the abstraction reaction NbF5 + SiH3 → NbF4 + SiH3F in the gas phase was studied in ωB97X-D3(BJ), where its q_Hirshfeld(Nb) in product 1 equals 1.03 e, its length of the newly formed Si–F bond in the second product equals 1.61 Å, its Mayer bond order of the new Si-F bond in the second product equals 1.06 and its q_Hirshfeld(Si) in product 2 equals 0.43 e.